First-principles data

Formula & Space group & Case & Functional & Remark & Equilibrium activation energy for diffusion by the Si vacancy mechanism, relative to its most stable site (Nb-rich limit) [eV] & Equilibrium activation energy for diffusion by the Si vacancy mechanism, relative to its most stable site (Si-rich limit) [eV] \\
\hline
NbSi2 & P6222 & dissolved Ag, rich limits set by the pure elements or spontaneous vacancies, ignoring other compounds & optB86b-vdW on r²SCAN geometries & the same calculation in r2SCAN missed its lab check & 2.31 & 3.11 \\